Simulation summary

When the reaction [CHO2]* + Ru(tmm)(CO)3 → [CHO2]Ru(tmm)(CO)2* + CO (Ru(tmm)(CO)3 = tricarbonyl(trimethylenemethane)ruthenium) at a full inhibitor layer of HCOOH (bound by HCOOH + OH* → CHO2* + H2O; 4.1 per nm²) on a-SiO2 with a surface OH coverage of 4.1 per nm² (1.45 nm² supercell, gas pressure 10 Pa) is calculated with transition-state theory on r2SCAN+rVV10 (remark: not checked against measurements; an unconfirmed saddle; one patch of a glass that a learned potential made; the slab has a lower form; with estimated vibrations), the log10 of the prefactor of the reaction from the adsorbed state in s⁻¹ (250 °C) is 11.9 and the log10 of the rate constant of the reaction from the adsorbed state in s⁻¹ (250 °C) is -6.3.
We ran transition-state theory on r2SCAN+rVV10 on the reaction N-H* + HfCpCl3 → N-HfCl3* + CpH (HfCpCl3 = trichloro(cyclopentadienyl)hafnium) on amorphous Si3N4 with 4.3 NH2 and 4.3 NH per nm² (1.16 nm² cell, gas at 10 Pa) (remark: this method missed its lab check on sticking probabilities; its edge-sharing tetrahedra may be unusually reactive; one patch of a glass that a learned potential made; the slab has a lower form; with estimated vibrations) and found that its log10 of the prefactor of the reaction from the adsorbed state in s⁻¹ (250 °C) is 12.1 and its log10 of the rate constant of the reaction from the adsorbed state in s⁻¹ (250 °C) is -3.8.